Simulation summary

Formula	Case	Theory	Remark	Result
an adlayer of atomic B on Pt(111)	1.29 nm² cell	r2SCAN+rVV10//rev-vdW-DF2	-	mean formation energy per adsorbate (0.8 per nm², against BH3(g) and H2(g)) -2.07 eV; mean formation energy per adsorbate (2.3 per nm², against BH3(g) and H2(g)) -2.04 eV
bare Ru(0001) surface	reaction Hf(NMe2)4 → C8H23HfN4* + H* (by C-H scission; Hf(NMe2)4 = tetrakis(dimethylamido)hafnium) at a full inhibitor layer of ethanol (bound by EtOH → C2H5O* + ½ H2; 5.7 per nm²), A = 1.57 nm² per cell	r2SCAN+rVV10	the inhibitors move aside, over an unknown barrier	reacting C-H distance at the transition state 1.66 Å; reacting H-Ru distance at the transition state 1.77 Å; reacting C-Ru distance at the transition state 2.44 Å